DFT results

Crystal & Space group & Theory & Remark & Result \\
\hline
tetragonal RhGaNiO$_4$ & P4$_1$22, #91 & r²SCAN+U shifted to the HSE06 gap & - & refractive index at 589 nm (across c) 2.29; refractive index at 589 nm (along c) 2.31 \\
monoclinic GaPbBrCl$_4$ & C2/m, #12 & r²SCAN shifted to the HSE06 gap with spin–orbit coupling & - & refractive index at long wavelengths 1.84; electronic permittivity 3.39; refractive index at 589 nm 1.90; birefringence at long wavelengths 0.091; birefringence at 589 nm 0.105; Abbe number 19 \\
tetragonal SnAlZn$_2$Rh$_4$ & P4/mmm, #123 & r²SCAN & - & plasma frequency 4.82 eV; rms Fermi velocity 8.78 ×10⁵ m/s; resistivity times mean free path 21.5 ×10⁻¹⁶ Ω m²; lowest plasma frequency 4.79 eV; highest plasma frequency 4.83 eV; resistivity times mean free path along best axis 21.5 ×10⁻¹⁶ Ω m² \\
cubic NiLi$_2$H$_6$ & Fm$\bar{3}$m, #225 & r²SCAN shifted to the HSE06 gap & - & onset of direct absorption at 10 per μm 5.84 eV; direct absorption at 589 nm 0.00 per μm; efficiency of an ideal solar cell 0.5 μm thick by direct absorption 0.0 % \\
tetragonal AlZn$_6$Ca & P4/mmm, #123 & r²SCAN & - & field gradient Vzz (Ca) 1.22 ×10²¹ V/m²; field gradient's asymmetry (Ca) 0.00; quadrupole coupling size (Ca) 1.20 MHz; highest NQR line (Ca) 0.257 MHz; field gradient Vzz (Al) 1.11 ×10²¹ V/m²; field gradient's asymmetry (Al) 0.00 \\
HfMoN2 & Pnma & r²SCAN & - & wavelength (dip in reflectance) 720 nm; reflectance (dip in reflectance) 39 % \\
tetragonal Zn$_8$AuCu$_4$ & I4/mmm, #139 & r²SCAN & - & interband ε2 (0.5 eV) 81; interband ε2 (0.75 eV) 65; interband ε2 (1 eV) 49; interband ε2 (1.25 eV) 57; interband ε2 (1.5 eV) 56; interband ε2 (2 eV) 31 \\
WFe2P12 & Pbcn & r²SCAN & - & shear modulus 134 GPa; Young's modulus 315 GPa; Poisson ratio 0.17; density 5.13 g/cm³; hydrostatic bulk modulus 160 GPa; universal anisotropy index 0.03 \\
orthorhombic MnLaC$_2$ & Amm2, #38 & r²SCAN & metallic, and in good metals electrons carry most of the heat & bulk over shear modulus 1.49; longitudinal sound speed 6.20 km/s; transverse sound speed 3.69 km/s; mean sound speed 4.08 km/s; Debye temperature 497 K; minimum lattice thermal conductivity 1.3 W/(m K) \\
tetragonal Ga$_2$CuPt$_4$Ni & P4/mmm, #123 & r²SCAN & - & volume 13.9 Å³/atom \\
tetragonal CoFeY$_2$Si$_2$ & P$\bar{4}$m2, #115 & r²SCAN & - & Curie temperature 352 K; mean field temperature 637 K; Curie Weiss temperature -1060 K; magnon bandwidth 581 meV \\
tetragonal PtFeW$_2$ & P4/mmm, #123 & r²SCAN & - & states at the Fermi level per eV per atom of its element (W 5d) 0.54; states at the Fermi level per eV per atom of its element (Fe 3d) 0.36; states at the Fermi level per eV per atom of its element (Pt 5d) 0.25 \\
rhombohedral ScYTe$_2$ & R3m, #160 & r²SCAN+rVV10 & - & states at the Fermi level per eV per atom of its element (Y 4d) 0.43; states at the Fermi level per eV per atom of its element (Sc 3d) 0.87; states at the Fermi level per eV per atom of its element (Te 5s) 0.004; states at the Fermi level per eV per atom of its element (Te 5p) 0.037 \\
tetragonal Ni$_{11}$Ge$_2$Se$_4$ & P4mm, #99 & r²SCAN+rVV10 & - & mean Bader basin volume (Ni) 10.8 Å³; mean Bader basin volume (Ge) 12.4 Å³; mean Bader basin volume (Se) 21.8 Å³ \\
tetragonal NbZrSr$_2$O$_6$ & P4/mmm, #123 & r²SCAN & - & states at the Fermi level per eV per atom of its element (Sr 4d) 0.026; states at the Fermi level per eV per atom of its element (Zr 4d) 0.12; states at the Fermi level per eV per atom of its element (Nb 4d) 0.95; states at the Fermi level per eV per atom of its element (O 2p) 0.031 \\
orthorhombic ReBa$_3$O$_5$Cl$_2$ & Cmcm, #63 & r²SCAN & - & Curie Weiss temperature -8.7 K \\
Er3Ru4Ge13 & Pm-3n & r²SCAN & - & nearest neighbours (Ru–Ge) 2.46 Å; nearest neighbours (Ge–Ge) 2.62 Å; nearest neighbours (Er–Ge) 3.16 Å \\
CsPb & I41/acd & r²SCAN & - & field gradient Vzz (Pb) 15.3 ×10²¹ V/m²; field gradient's asymmetry (Pb) 0.71 \\
hexagonal RbBaCO$_3$F & P$\bar{6}$m2, #187 & r²SCAN with spin–orbit coupling & - & valence spin splitting 0.00 meV; conduction spin splitting 0.00 meV \\
rhombohedral Mo$_6$ErS$_8$ & R$\bar{3}$, #148 & r²SCAN & - & formation energy -1.06 eV/atom \\
tetragonal HgAgLiI$_4$ & I$\bar{4}$, #82 & r²SCAN+rVV10 & - & nearest neighbours (Li–I) 2.75 Å; nearest neighbours (Ag–I) 2.82 Å; nearest neighbours (Hg–I) 2.83 Å \\
tetragonal Ga$_2$PtCa$_5$ & I4/mcm, #140 & r²SCAN & - & interband ε2 (3 eV) 5.2; interband ε2 (5 eV) 5.1 \\
Tl2TcCl6 & Fm-3m & r²SCAN+rVV10 & - & largest spin moment within a sphere 2.02 μB \\
HfZr12Bi3 & Pmmm & r²SCAN & - & states at Fermi level with spin-orbit coupling 1.21 per eV per atom \\